r2SCAN ΔSCF on r2SCAN+rVV10 geometries gives a Si atom (in C3H9Si; bonded to 3 C, and to O of the surface) of the adsorbed product of the step SiMe3(NMe2) → SiMe3* + NMe2* on Mo(110) surface with a 1/2 ML (2×1) oxygen overlayer in threefold sites (θ = 0.89 nm⁻²) (remark: its lab check passed, but had no case like this; the product may have lower forms) a Si 2p3/2 core-electron binding energy (CEBE) from E_F on a scale anchored to one measured line of 101.03 eV.
r2SCAN predicts that Al-terminated θ-CuAl2(100) with a flat, clean surface (cut with its top layer 1.09 Å above the next (Al) layer, 115 Å² surface cell) (remark: not checked against measurements; the bare face reconstructs in this cell) has a fraction of reflected electrons with conserved in-plane wavevector of 0.73 and a share of reflected electrons that change band of 0.24.